Computed values

We ran r2SCAN on Cu_i in amorphous Ni₆₀Nb₄₀ (seeded in the largest open-volume sites and relaxed, site-averaged) (remark: not checked against measurements; a learned potential made the glass) and found that its solution energy (against bulk Cu) is 0.61 eV.
We ran PBEsol on polar orthorhombic (Pca2_1) HfO₂, Al on 12.5% of cation sites, Ce on 6.25% of cation sites, compensating O vacancies on 3.12% of O sites (stress-free, single Hf₂₆Al₄Ce₂O₆₂ special quasirandom structure, collective polarization reversal through the Pbcm intermediate with oxygen crossing the cation planes) (remark: the same calculation in r2SCAN+rVV10 missed its lab check; real films switch at far lower fields) and found that its intrinsic coercive field from the path's steepest slope (forward) is 17.7 MV/cm and its intrinsic coercive field from the path's steepest slope (backward) is 17.2 MV/cm.
When the elementary step Al(CH₃CH(CH₂)CH₃)2* + RhCl₃* → Al(CH₃CH(CH₂)CH₃)2Cl* + RhCl₂* on RhAl(110) with mixed Al/Rh termination is calculated with harmonic transition-state theory on r2SCAN+rVV10//rev-vdW-DF2 (remark: the same calculation in rev-vdW-DF2 missed its lab check on barriers; an adsorbate has partly split), the log10 of the backward rate constant in s⁻¹ (300 °C, per site at unit coverages) is -2.1.
When the elementary step Rh(acac)2* + H* → Rh(acac)* + acacH* over Rh(111) (Hacac: acetylacetone (enol), acac: acetylacetonate) is calculated with RPBE//rev-vdW-DF2 (remark: this method puts whole depositions too far uphill), the reaction energy (each species adsorbed separately) is 0.31 eV.
We ran LDA on 3.12 cat.% Gd + 3.12 cat.% Sc co-doped tetragonal ZrO₂ (P42/nmc) with compensating O vacancies on 1.56% of O sites (fully relaxed Zr₃₀GdScO₆₃ supercell, one special quasi-random structure) (remark: the same calculation in r2SCAN+rVV10 missed its lab check) and found that its energy relative to the polar Pca21 phase is -18.8 meV per formula unit.
We ran r2SCAN on r2SCAN+rVV10 geometries on the reaction Si-C + H2O → Si-OH + H-C of one molecule with one Si-C bond in amorphous SiCN:H dielectric whose H atomic fraction is 21% (represented by Si₄₆N₃₂C₂₆H₂₈) (at the bond with the lowest-energy activated complex found) (remark: barely checked against measurements; the glass is a bond-switching model; this glass's gap and easiest reactions may be those of defects; probably about 0.2 eV too low, to judge by coupled cluster on molecules) and found that its activation barrier (from the molecule's lowest state beside the bond) is 0.66 eV.
When the reaction SiH3F* → SiH3* + F* on Si-terminated PtSi(011) (axes b < a < c) is calculated with rev-vdW-DF2 (remark: this method missed its lab check), the activation barrier from the adsorbed reactant is 0.56 eV and the energy of the transition state relative to the gas-phase reactant is 0.31 eV.
We ran RPBE on rescaled rev-vdW-DF2 geometries on O in place of one W atom 2.2 Å below the W(110) surface (O relaxes off the site) (remark: the same calculation in rev-vdW-DF2 missed its lab check on pure metals) and found that its substitution energy (O taken from gaseous H2O minus H2, W returned to solid W) is 3.52 eV and its segregation energy (from the like site 4.4 Å deep, negative if this site is favored) is -0.08 eV.
We ran ωB97X-D3(BJ) on the homogeneous gas-phase reaction of MoO₂Br₂ with SiH₃N(CH₃)₂ producing MoO₂(N(CH₃)₂)Br with release of SiH₃Br and found that its reaction entropy at 298 K and 1 bar is -9.8 J/(mol K) and its zero-point contribution to the reaction enthalpy is -0.3 kJ/mol.
When one adsorbed Cu atom at a B-type step (triangular microfacet) of Cu(111) with an alternating Cu–Ni step edge is calculated with transition-state theory on PBEsol with r2SCAN+rVV10's prefactor (remark: the same calculation in r2SCAN+rVV10 missed its lab check on barriers; the added element's arrangement is assumed; the prefactor is assumed, and may be tenfold off), the rate per path of descending the step by exchange (25 °C) is 1.1e+07 s⁻¹, the rate per path of descending the step by exchange (100 °C) is 1.2e+08 s⁻¹, the rate per path of descending the step by exchange (250 °C) is 2e+09 s⁻¹ and the rate per path of descending the step by exchange (400 °C) is 9.1e+09 s⁻¹.
When gas-phase negative ion formation via e⁻ + LaCl₂ → LaCl⁻ + Cl is calculated with r2SCAN-D4//ωB97X-D3(BJ) (remark: not checked against measurements), the thermochemical threshold energy at 0 K is 4.31 eV.
We ran r2SCAN with a full core hole on an O atom (neighbours Zn at 1.90 Å (which has 4 O), In at 2.08 Å (4 O), Zn at 2.16 Å (4 O), In at 2.23 Å (5 O); 3.98 Å from the defect) at an O vacancy (charge +2; the missing O was bonded to 3 In and 1 Zn; nearest metals In at 2.4 Å, In at 2.6 Å, Zn at 2.8 Å, In at 3.2 Å and Zn at 3.3 Å) in InGaZnO₄ (amorphous, low density, 5.24 g/cm³) (remark: such values missed their lab check; a learned potential made the glass; includes a lasting rearrangement of the glass) and found that its shift of the onset of the O K-edge absorption (relative to the same atom without the defect) is 0.31 eV and its shift of the centroid of the O K-edge absorption (relative to the same atom without the defect) is -0.20 eV.